HSE06 predicts that a vacant Si site near the boundary between SiO2 and a Si(111) substrate (depth 4.7 Å in Si (interface 2), site coordinated by 4 Si) (remark: one site in one model; one charge is only metastable; this method missed its lab check) has an ε(-1/-2) − E_VBM, a-SiO2 of 4.98 eV and a (-1/-2) charge transition level below the CBM of amorphous SiO2 of 2.49 eV.
HSE06 gives a C vacancy near the interface of SiO2 on 4H-SiC(1-100) (5.6 Å into the 4H-SiC from interface 2, at a site bonded to 4 Si) (remark: one site in one model; this method missed its lab check) an ε(+1/0) − E_VBM, a-SiO2 of 4.17 eV, a (+1/0) charge transition level below the CBM of amorphous SiO2 of 3.30 eV, an E(0/-1) − EV in terms of the 4H-SiC valence band edge of 2.65 eV, a 0/-1 defect level measured down from the conduction-band bottom of 4H-SiC of 0.49 eV, an ε(0/-1) − E_VBM, a-SiO2 of 5.14 eV and a (0/-1) charge transition level below the CBM of amorphous SiO2 of 2.34 eV.